Within PBE, Zn₂NBr [Pnma] (-2.4% biaxial strain in the (100) plane) (remark: doubtful) is found to have a hole eff. mass (directional harmonic avg.) of 0.762 mₑ.
Within MACE-MPA-0+D3(BJ) (machine-learned potential), SnSiO4 [Cmmm] (at 4 GPa) is found to have a cell volume per atom of 10 Å³ per atom.
SnGe₆Si₃ [Cm] was studied in MACE-MPA-0 (machine-learned potential), where its formation energy equals 0.0 eV/atom.
Within revTPSS, TiHfO4 [Cmmm] is found to have a cell volume per atom of 12 Å³ per atom.
Within MS2, Li2ScYS4 [C2/m] is found to have a hole eff. mass (directional harmonic avg.) of 0.839 mₑ.
BaSrPCl [P4/mmm] was studied in r²SCAN, where its formation energy equals -1.9 eV/atom.
zabuyelite (lithium carbonate) (-2.25% biaxial strain in the (100) plane) was studied in PBE+D4 (remark: doubtful), where its hole eff. mass (directional harmonic avg.) equals 5.885 mₑ.
Within PET-OMAD-S (machine-learned potential), MgScGaSnN4 [Pm] (+3.6% biaxial strain in the (100) plane, other dimensions held) is found to have an E_strained − E_unstrained of 32.57 meV/atom and an average in-plane stress (tensile positive) of 10.07 GPa.
iron [Fm-3m] was studied in AM05 (remark: doubtful), where its density of states within about 0.2 eV of the Fermi energy equals 1.577 states/eV per atom and its average band velocity magnitude at E_F equals 3.812 10⁵ m/s.
PdPt₅ [P-6m2] was studied in SevenNet-l3i5 (machine-learned potential) (remark: without LO-TO splitting), where its highest-frequency Γ mode without LO–TO splitting equals 170 cm-1.
Within PET-OMat-S+D3(BJ) (machine-learned potential), Ga₄Se₃S [P3m1] (-1% uniaxial strain along [1-100]) is found to have an E_strained − E_unstrained of 0.654 meV/atom and a σ (uniaxial, tension positive) of -0.923 GPa.
LaYAl2O6 [P4/mmm] (-0.8% uniaxial strain along [001]) was studied in PBE0@PBE, where its calculated band gap equals 5.5 eV.